r2SCAN predicts that trigonal Sr$_{2}$NiF$_{6}$ in P$\bar{3}$m1 has a formation energy from the elements of -3.53 eV atom⁻¹. PET-MAD-S 1.6 (machine-learned potential) gives Pd2GaS3 in Cm a formation energy from the elements of -0.52 eV atom⁻¹. LDA predicts that hexagonal ZrMo$_{2}$N$_{3}$ in P6$_{3}$/mcm (remark: doubtful: it includes the strain energy of another functional's geometry) has a formation energy from the elements of -1.14 eV atom⁻¹. r2SCAN+rVV10 gives MnNiV2O7 in C2 (remark: not the ground state; doubtful: it includes the strain energy of another functional's geometry) a formation energy from the elements of -2.26 eV atom⁻¹. N12 predicts that monoclinic V$_{3}$W$_{6}$Cr$_{2}$ in C2/m (remark: doubtful: it includes the strain energy of another functional's geometry) has a formation energy from the elements of -0.02 eV atom⁻¹. r2SCAN gives monoclinic Ba$_{3}$Ga$_{2}$GeSi in C2/c a formation energy from the elements of -0.62 eV atom⁻¹. HSE06 predicts that tetragonal PdFeOTe in P4/nmm (remark: doubtful: it includes the strain energy of another functional's geometry) has a formation energy from the elements of -0.72 eV atom⁻¹. PBEsol predicts that monoclinic La$_{3}$IrPt$_{2}$ in C2/m has a formation energy from the elements of -0.94 eV atom⁻¹. r2SCAN gives ZnP2 in Pna21 a formation energy from the elements of -0.33 eV atom⁻¹. When ZnP2 (phase not stated) is measured, the formation enthalpy is -101.7 kJ/mol (298 K). r2SCAN+SOC predicts that Y6Ga2Al in P-62m has a formation energy from the elements of -0.43 eV atom⁻¹. SevenNet-l3i5 (machine-learned potential) predicts that tetragonal Pt$_{12}$Co$_{2}$Ni in I4/m has a formation energy from the elements of -0.07 eV atom⁻¹. PBEsol gives tetragonal Sc$_{8}$MnFeAl$_{6}$ in I4/mmm a formation energy from the elements of -0.38 eV atom⁻¹. r2SCAN+D3(BJ) predicts that tetragonal Na$_{2}$CdSiSe$_{4}$ in I$\bar{4}$2m (remark: doubtful: it includes the strain energy of another functional's geometry) has a formation energy from the elements of -0.93 eV atom⁻¹. PET-OMat-S (machine-learned potential) gives trigonal Ti$_{5}$Mo$_{3}$Al$_{4}$N$_{4}$ in P3m1 a formation energy from the elements of -0.90 eV atom⁻¹. vdW-DF3-opt1 predicts that hexagonal AgF in P6$_{3}$/mmc (remark: doubtful: it includes the strain energy of another functional's geometry) has a formation energy from the elements of -0.98 eV atom⁻¹. In experiments on AgF (NaCl type, Fm-3m), the formation enthalpy is -48.5 kcal/mol (298 K). HSE06 predicts that monoclinic Pb$_{4}$Sn$_{2}$S$_{3}$Se$_{3}$ in Cm (remark: doubtful: it includes the strain energy of another functional's geometry) has a formation energy from the elements of -0.51 eV atom⁻¹.